Within PBEsol ΔSCF on r²SCAN+rVV10 geometries, a surface Ag atom (bonded to 9 Ag, and to Cl and Mo of the adsorbate; level with the adsorbate-free surface's top heavy atom) beside the adsorbed product of the step MoCl5 → MoCl4* + Cl* on bare Ag(111) surface (adsorbed at an areal density of 0.87/nm²) (remark: its lab check passed, but had no case like this; may be in another magnetic state; the product may have lower forms) is found to have an EB(Ag 3d5/2) (EF = 0, calibrated to one experimental line) of 367.41 eV and an Ag 3d5/2 binding energy shift relative to the substrate peak of -0.91 eV.